When a Sb atom (in C10H28GeO2SbSi2; bonded to 2 Si and Ge) of the adsorbed product of the step O-Ge(OEt)3* + Sb(SiMe3)3 → O-Ge(OEt)2(Sb(SiMe3)2)* + SiMe3(OEt) (earlier: Ge(OEt)4 binds at O-H and loses OEt as EtOH) on low-cristobalite SiO2 (101) facet terminated by single silanols at 4.9/nm² (θ = 0.61 nm⁻²) is calculated with r2SCAN ΔSCF on r2SCAN+rVV10 geometries (remark: not checked against measurements; the product may have lower forms; less sure, as electrons probably drifted into a level that the hole pulls down), the core-level Sb 3d5/2 binding-energy shift (relative to Sb bonded to 3 Si in gaseous Sb(SiMe3)3) is 1.05 eV and the final-state (screening) part of the Sb 3d5/2 shift (relative to Sb bonded to 3 Si in gaseous Sb(SiMe3)3) is -0.57 eV.